ring-C5 adsorbed on Ru(10-15), ring-C5: a ring of bare carbon atoms / rev-vdW-DF2 (remark: this method missed its lab check) / formation energy ΔE_f with respect to gaseous CH4 and H2: 8.52 eV
CCCCHO adsorbed on Mo(110) / rev-vdW-DF2 (remark: this method missed its lab check) / formation energy referenced to gas-phase CH4, H2O and H2: 3.40 eV
BH2_ads on rhodium (111) / r²SCAN+rVV10//rev-vdW-DF2 (remark: the same calculation in rev-vdW-DF2 missed its lab check; the slab's lower magnetic state isn't used) / formation energy ΔE_f with respect to gaseous BH3 and H2: -2.53 eV
interstitial F in amorphous InGaZnO4 of low density (5.53 g/cm³), at a site where it rests at charge -1 as a fluoride ion, with F bonded to Ga at 1.94 Å, In at 2.17 Å, Fermi level at the conduction band minimum, against ½F2 / HISS (remark: a learned potential made the glass; not checked against measurements; one site in one model) / defect formation energy E^f[X^q] for q = -1: -3.96 eV